First-principles data

crystal  system  theory  remark  reaction energy for filling the oxygen vacancy with ½F<sub>2</sub> (charge state 0 → +1, Fermi level at the CBM, negative if favorable) [eV]  reaction energy for filling the oxygen vacancy with ½F<sub>2</sub> (charge state +2 → +1, Fermi level at the CBM, negative if favorable) [eV]
O-site F dopant in a-InGaZnO<sub>4</sub> (3 K/ps quench)  O site originally coordinated by Ga (1.87 Å), Zn (2.06 Å) and In (2.12 Å)  HISS  a learned potential made the glass; not checked against measurements; one site in one model; includes a lasting rearrangement of the glass  -4.63  -5.46